DFT results

Task: estimate the DFT (LDA) result for a gallium dopant on a carbon site in CSiO4 (space group P21) (1 in every 4 substituted) (remark: doubtful: it includes the strain energy of another functional's geometry).
Answer: substitution energy -0.33 eV

Task: estimate the DFT (LDA) result for a chlorine dopant on a selenium site in Sb4S2SeTe3 (space group P1) (1 in every 4 substituted) (remark: doubtful).
Answer: substitution energy -0.54 eV

Task: estimate the DFT-r2SCAN result for an arsenic dopant on an iron site in CsCl-type iron monosilicide (1 in every 16 substituted).
Answer: substitution energy 5.92 eV

Q: What does DFT-PBEsol give for a bismuth dopant on a tellurium site (site 3 of 6) in Cd4Zn3SeTe6 (space group R3m) (1 in every 18 substituted)?
A: The substitution energy is 1.81 eV.

Task: estimate the GAM result for a cesium dopant on a barium site in Ba2AuAg3Sn4 (space group C222) (1 in every 6 substituted) (remark: doubtful: it includes the strain energy of another functional's geometry).
Answer: substitution energy 1.49 eV

Task: estimate the DFT-HSE06 result for Cl substituting for S in LiYbS2 (space group R-3m) (1 in 14) (remark: doubtful: it includes the strain energy of another functional's geometry).
Answer: substitution energy -2.40 eV

Q: What does r2SCAN+D3(BJ) give for a tantalum dopant on a titanium site in Ti2Si3C5 (space group I-4m2) (1 in every 10 substituted)?
A: The substitution energy is 0.55 eV.

Q: What does DFT-HSE06 give for a lead dopant on an antimony site in rubidium pentafluoroantimonate(III) (space group Cmcm) (1 in every 4 substituted) (remark: doubtful: two programs disagree under PBEsol)?
A: The substitution energy is 2.20 eV.